DFT results

Nb3RuMo4 in P4/mmm was studied in MACE-MPA-0 (machine-learned potential), where its formation energy equals -0.02 eV/atom.
Within MACE-MPA-0 (machine-learned potential), La2OS2 in Ibam is found to have a formation energy of -2.73 eV/atom.
Within DFT-r2SCAN, Ba9Te2Se in C2/m is found to have a formation energy of -0.99 eV/atom.
PtPdTe4 in P-3m1 was studied in PET-OMat-S (machine-learned potential), where its formation energy equals -0.39 eV/atom.
Within DFT-HSE06, MgScY in I4mm is found to have a formation energy of -0.05 eV/atom.
Within DFT-r2SCAN, Au2NiIn in I4/mmm is found to have a formation energy of -0.05 eV/atom.
PdRhIn2 in Fm-3m was studied in SCAN, where its formation energy equals -0.47 eV/atom.
CaLaAsSe in R3m was studied in DFT-PBEsol, where its formation energy equals -1.73 eV/atom.